DFT results

Crystal	Space group	Method	Result	expt.
ScNaS$_2$	R$\bar{3}$m, no. 166	r2SCAN	energy of formation -2.03 eV/atom	-
BaSrLa2F10	C2	PBEsol	mean electronic relative permittivity 2.623; long-wavelength refractive index (mean over directions) 1.620	-
SrGeS$_2$	R$\bar{3}$m, no. 166	vdW-DF2	mean electron mass 0.30 m_e	-
SnSe$_2$	I$\bar{4}$2d, no. 122	TASK	calculated smallest direct gap 2.401 eV	SnSe2 (CdI2 type (C6), P-3m1): smallest direct gap 1.62 eV (direct transition, optical absorption)